crystal; symmetry; system; functional; result
Sc3Au3Zn2Sn; Amm2; -; PET-MAD-S 1.6 (machine-learned potential); compression modulus 98 GPa
Cd3HgSeTe3; P3m1; antimony substitutional on tellurium (Sb_Te) (next to 4 Cd), 1 out of 12; r2SCAN; substitutional energy 1.67 eV